formula, space group, case, functional, remark, result
příbramite (copper antimony diselenide), -, -, DSH, -, calculated smallest direct gap 1.309 eV
Ta₂S₅, C2/c, -, AM05, -, calculated smallest direct gap 0.491 eV
MgPb₄S₅, R3̄m, -, PBE0, -, calculated smallest direct gap 1.639 eV
Mg₃ZnO₄, Pmmm, -, HSE, -, calculated smallest direct gap 5.341 eV
Au₂Ga₂Te₃Se, C2, "-3.6% biaxial strain in the (001) plane, other dimensions held", r²SCAN, doubtful: the gap is so narrow that the bands may be crossed or inverted, calculated smallest direct gap 0.044 eV
Sr2CdAsSb, Cmc21, +1% biaxial strain in the (010) plane, r²SCAN, -, calculated smallest direct gap 0.740 eV
Ti3SeO5, P31m, -, DFT-LDA, -, calculated smallest direct gap 1.771 eV
Ba₂TiSnO₆, Amm2, -, HSE, -, calculated smallest direct gap 4.310 eV
Pb₂Sn₂HgS₅, Cm, "+1.5% biaxial strain in the (010) plane, other dimensions held", HSE, -, calculated smallest direct gap 1.123 eV; strain-induced change in total energy 3.486 meV per atom; mean biaxial stress (tension positive) 1.365 GPa
BeCdGe₂P₄, I4̄, -, GW (G0W0@PBE), -, calculated smallest direct gap 1.960 eV
HgCaC₄N₄S₄, I4̄, -, GGA-PBEsol, -, calculated smallest direct gap 2.614 eV
ZnHgTi₂O₆, R3, +1.2% uniaxial strain along [0001], HSEsol, -, calculated smallest direct gap 3.929 eV
HgZn₂SeTe₂, Imm2, +0.5% uniaxial strain along [010], HISS, -, calculated smallest direct gap 1.431 eV; strain-induced change in total energy 0.143 meV per atom; longitudinal stress in uniaxial tension (+) or compression (−) 0.323 GPa
Pb₂O₃ (dilead trioxide), P2₁/c, -, r2SCAN50, -, calculated smallest direct gap 4.718 eV
CuInGeS₄, I4̄, "+3% biaxial strain in the (100) plane, other dimensions held", TASK, -, calculated smallest direct gap 1.817 eV
KBi2NbO6, C2/m, -, HSE, -, calculated smallest direct gap 4.367 eV